Simulation summary

At the DFT-PBE level, cobalt chromate (Pnma, no. 62) shows a total magnetic moment per atom of 0.13 μB/atom.
At the DFT-PBE level, YbReMnSb2 (P3m1, no. 156) (remark: 4f moments left out) shows a total magnetic moment per atom of 0.47 μB/atom.
At the DFT-PBE level, K7VSb4 (Pmn21, no. 31) shows a total magnetic moment per atom of 0.00 μB/atom.
According to revTPSS, CrZrCN (P4/mmm, no. 123) (in the VZrCN lattice) has a total magnetic moment per atom of 0.67 μB/atom.